DFT results

Formula, Space group, System, Theory, Remark, Total magnetic moment per atom [Bohr magnetons per atom]
SnVS3Se, Ima2, +1% biaxial strain parallel to (001), HSE06 hybrid DFT, "doubtful: the cells may be in different spin or electronic states, so their differences needn't come from the stated change", 0.20
H2MnO2, C2/m, -2% biaxial strain parallel to (001), rev-vdW-DF2, -, 0.00
Al5Ir2NiCo2, P-1, C2/m ordering, SOGGA11, -, 0.10
Ta2Eu2O7, Cmcm, -, PBE+U, -, 1.27